First-principles data

Q: What does ωB97X-D3(BJ) give for gaseous TaCl4(dmae)⁺ (doublet, cation of: tetrachloro(2-dimethylaminoethoxo)tantalum)?
A: The length of the shortest bond between central Ta and ligand Cl is 2.247 Å, the maximum centre-to-ligand Ta–Cl distance is 2.452 Å, the Ta–O distance is 1.833 Å, the Ta–N distance is 2.409 Å, the smallest ∠(Cl–Ta–Cl) is 62 ° and the max. bond angle Cl-Ta-Cl is 154 °.

Q: What does r2SCAN-D4//ωB97X-D3(BJ) give for the gas-phase dissociative electron attachment e⁻ + TiPhCl3 → TiPhCl2 + Cl⁻ (remark: not checked against measurements)?
A: The minimum energy thermochemically required for the reaction at 0 K is 0.88 eV.

Task: estimate the G0W0 from r2SCAN + r2SCAN relaxation energies result for a tantalum interstitial defect in ferroelectric orthorhombic HfO₂ (remark: a lower state may be missing; spin-orbit coupling matters here, and is left out; less sure for a partly filled d or f shell; an unsure finite-size correction; the host's gap may be too narrow; not converged with the cell's size; not checked against measurements).
Answer: E(5+/4+) - E_VBM 2.83 eV

Task: estimate the rev-vdW-DF2//r2SCAN+rVV10 result for a neutral P atom on Ge's site in clean Ge(111)-(2×2) with adatoms (1.66 nm² cell) (remark: r2SCAN+rVV10 missed its lab check).
Answer: segregation energy from the sixth atomic layer to an adatom's place (negative if favourable) 0.11 eV, segregation energy from the sixth atomic layer to the top atomic layer (a site that bears an adatom) (negative if favourable) -0.40 eV, segregation energy from the sixth atomic layer to the top atomic layer (a threefold site) (negative if favourable) -0.66 eV, segregation energy from the sixth atomic layer to the second atomic layer, negative if favourable -0.62 eV and E_seg (layer 6 → layer 3), negative if favorable -0.29 eV